Simulation summary

At the HSE06 on r2SCAN geometries level, In-doped GaN (P63mc, 2.78% of Ga sites substituted, 1.2×10²¹ cm⁻³) (neutral dopants in a periodic supercell, undoped r2SCAN lattice parameters, without SOC) (remark: not checked against measurements) shows a doping-induced valence band edge shift (aligned at the host cores) of 0.017 eV, a Bloch spectral weight of the VB edge of 97 %, an In share of the VB edge of 1.4 %, a ΔE_CBM (doped minus undoped, host cores aligned) of -0.037 eV, a fraction of spectral weight preserved at the conduction band edge of 100 % and an In contribution to the conduction band minimum of 2.4 %.

At the LC-ωPBE-D3(BJ)/SMD//B3LYP-D4 level, aqueous-phase HCl attack cleaving the Ti–N linkage of the TiF₃-NH₂ cluster representing an oxidized titanium nitride surface (explicit solvation by 3 extra waters, 1 molar etchant in preassociated form, bond from metal to entering group formed first) (remark: this method missed its lab check; includes the metal's uptake of water; the metal may hold too few waters) shows a ΔG of the reactant complex vs. separated reactants (25 °C) of -107.5 kJ mol⁻¹, a Gibbs energy of activation for TS1 measured from the separated reactants (Ti-Cl formation and H transfer, 25 °C) of -56.0 kJ mol⁻¹, a ΔG(INT) relative to isolated reactants (bond unbroken, new metal-bound group other than H₂O, T = 25 °C) of -107.2 kJ mol⁻¹, a ΔG(isolated reactants → transition state 2) for cleavage of the Ti–N bond at 25 °C of -42.1 kJ mol⁻¹ and a Gibbs free energy of the product complex relative to the separated reactants at 25 °C of -127.1 kJ mol⁻¹.

According to r2SCAN on HSE06 geometries, a pair made of a H interstitial and F on the O site in tetragonal HfSiO₄ (I4₁/amd, tetragonal) (charge -1, spin 1/2, about C1 symmetry, nucleus: F with 1 Si at 1.98 Å, 1 H at 2.03 Å and 2 Hf at 2.25 to 2.26 Å, part of the defect, 2.26 Å from the atom with the most spin) (remark: this charge is never the stable one; in a test radical the isotropic part was over 25% off the all-electron value) has an isotropic part of the fluorine-19 hyperfine coupling of 20.4 MHz and an anisotropic ¹⁹F hyperfine constant b (A∥ = a + 2b) of 21.8 MHz.

According to hybrid DFT (HSE06), Co on the La site in A-La₂O₃ (charge 0, spin 2, about Cs symmetry, nucleus: O with 1 Co at 1.83 Å and 3 La at 2.54 to 2.61 Å, 1.83 Å from the atom with the most spin, mean of 2 alike) has a ¹⁷O HFC principal value Aii (lowest in magnitude) of -10.2 MHz, an intermediate-magnitude principal value of the ¹⁷O hyperfine tensor of -11.6 MHz, a largest-magnitude principal value of the ¹⁷O hyperfine tensor of -16.9 MHz and a core correction A1c to the ¹⁷O Fermi-contact hyperfine coupling of 9.24 MHz.

At the rev-vdW-DF2 level, the reaction Si₂H₆* → 2 SiH₃* on Si-terminated NbSi₂(101̄2) precovered with 13.7 Si per nm² (simulation cell of 1.53 nm² in the surface plane) (remark: the layer has a lower arrangement that the search missed) shows a d(Si–Si) at the saddle point for the bond being cleaved of 2.62 Å, an absolute value of the transition-state imaginary frequency, frozen slab of 305 cm⁻¹, a net Bader charge of the adsorbate at the transition state of 0.05 e and a change in forward activation energy on including zero-point energy of -0.05 eV.

According to transition-state theory on r2SCAN+rVV10, the reaction Ga-O + H2O → Ga-OH + H-O of one molecule with one Ga-O bond in amorphous-phase InGaZnO₄ (one representative site: d(Ga–O) = 1.84 Å, attacked Ga neighbors 4 O, leaving O neighbors 2 Ga + 1 Zn, ∠Ga–O–X = 118°, 122° from this bond) (remark: not checked against measurements; a learned potential made the glass; other bonds change too; may be several orders of magnitude too high; the search is unsure in glasses with a metal; the attacked bond doesn't fully break; includes a lasting rearrangement of the glass; no tunnelling or back reaction) has a log10(r/s⁻¹) for the per-bond rate r at 25 °C and an equilibrium gas pressure of 1 bar of -17.3.

According to r2SCAN+rVV10 on rescaled rev-vdW-DF2 geometries, outward N diffusion at stepped Mo(321) (5.4 N/nm² adlayer (3 per cell), initial state: weakest-bound atom at its most stable site up to 2.15 Å deep, final state: at its most stable surface site, others adsorbed throughout) (remark: not checked against measurements; a whole plane shifted sideways, so it may depend on the slab's size; the highest saddle may be that of a move along the surface; the saddle leads to a state with another adatom moved; not the effective barrier, as the route passes a lower minimum that would trap the atom) has a transition-state energy relative to the initial state, excluding zero-point energy of 0.70 eV.

At the HISS level, Cu on Ga's site in zinc-blende GaP (F-43m) (net spin 1 μB at charge -1 and 0 μB at charge -2) (remark: this method missed its lab check) shows a (-/2-) charge transition level above the VBM of 0.94 eV and a (-/2-) charge transition level below the CBM of 1.61 eV.

According to LAK on r2SCAN geometries, a Ga atom (bonded to 5 O; 2.38 Å from the defect) at an O vacancy with two H 2.1 and 4.1 Å away (charge +2; as one H on metal and a hydroxyl; the missing O was bonded to 1 In and 2 Ga; the metals nearest to the vacant site are Ga at 2.4 Å, In at 2.5 Å, Ga at 2.6 Å, In at 3.2 Å and In at 3.3 Å) in amorphous In-Ga-Zn oxide (In:Ga:Zn = 3:2:1) (remark: such values missed their lab check; a learned potential made the glass) has a ⁷¹Ga QCC (C_Q) of 9.8 MHz.

According to HSE06 on r2SCAN+rVV10 geometries, Cd_In-substituted γ-InSe (R3m) at an Cd fraction of 3.12% on the In site, 5.3×10²⁰ cm⁻³ (layered bulk, q = 0 dopants in a periodic supercell, site adjacent to 3 Se and 1 In on the −z side of its layer, cell fixed at the host r2SCAN+rVV10 lattice, dopant site 3m, spin-orbit coupling not included) (remark: not checked against measurements; another form is close in energy, and other methods may prefer it) has an energy of the VBM above the Fermi level for the undoped host at the same hole concentration, assuming rigid bands of 0.320 eV and a DOS(EF) of the pristine host under equivalent rigid-band hole doping of 2.8e+21 per eV per cm³.

At the r2SCAN-D4//ωB97X-D3(BJ) level, hmds⁻ formation by dissociative electron attachment to gas-phase GaH₂(hmds), with neutral GaH₂ as co-fragment (hmds: bis(trimethylsilyl)amido) (remark: not checked against measurements) shows a thermodynamic energy threshold E_thr at 0 K of 1.42 eV.

At the hybrid DFT (HSE06) level, a pair made of a N interstitial and Ti on the Si site in 4H-SiC (4H polytype, charge 0, spin 1/2, on the quasi-cubic site of Si, about Cs symmetry, nucleus: C with 1 N at 1.34 Å, 2 Si at 1.85 Å and 1 Ti at 2.05 Å, 1.34 Å from the atom with the most spin) shows a ¹³C hyperfine tensor eigenvalue with the smallest absolute value of 16.0 MHz, an intermediate-magnitude principal value of the ¹³C hyperfine tensor of -30.8 MHz, an A(¹³C) principal value (largest in magnitude) of -33.4 MHz and a core-polarization contribution to the ¹³C isotropic hyperfine coupling constant of -16.7 MHz.

At the TASK on r2SCAN geometries level, ZnSe (F-43m) with I on 1.56% of the Se sites (3.4×10²⁰ cm⁻³) (periodic array of neutral dopants, at the undoped r2SCAN lattice, no spin-orbit coupling) (remark: not checked against measurements) shows a doping-induced valence band edge shift (aligned at the host cores) of -0.024 eV, a Bloch spectral weight of the VB edge of 98 %, an I share of the VB edge of 0.4 %, a ΔE_CBM (doped minus undoped, host cores aligned) of -0.037 eV, a fraction of spectral weight preserved at the conduction band edge of 99 % and an I contribution to the conduction band minimum of 0.5 %.

At the LAK on r2SCAN geometries level, an In atom (bonded to 6 O; 2.48 Å from the defect) at interstitial H (charge +1; as a hydroxyl; nearest metals Zn at 2.4 Å, In at 2.5 Å, In at 2.6 Å, In at 2.7 Å and Zn at 2.8 Å) in amorphous In-Zn oxide (In:Zn = 2:1) (remark: such values missed their lab check, which had only other elements; a learned potential made the glass) shows a ¹¹⁵In nuclear quadrupole coupling constant (C_Q) of -263 MHz.

At the optB88-vdW//rev-vdW-DF2 level, the elementary step CHCCHCHCC* + * → CCCHCHCC* + H* on Rh(100) (remark: not checked against measurements) shows a ΔE of reaction with adsorbates at infinite separation of 0.17 eV.

At the r2SCAN+rVV10 level, a Ti atom (in C4H13N2OTi; bonded to O and 2 N, and to 2 O of the surface) of the adsorbed product of the step O-Ti(NMe2)3* + H2O → O-Ti(NMe2)2(OH)* + HNMe2 (earlier: Ti(NMe2)4 binds at O-H and loses NMe2 as HNMe2) on amorphous Ta₂O₅ with 4.7 OH groups/nm² (adsorbed at an areal density of 0.79/nm²) (remark: one small patch, and a learned potential made the glass; the surface is metastable, as it has a lower form; the product may have lower forms) shows a d(Ti–O) of 1.75 Å, a shortest Ti–N bond length of 1.86 Å, a max. Ti-N bond distance of 2.15 Å, a shortest Ti(adsorbate)–O(surface) bond length of 2.04 Å, a longest Ti–O(surf) bond length of 2.08 Å and a z coordinate relative to the highest non-hydrogen atom of the slab without adsorbate of -0.9 Å.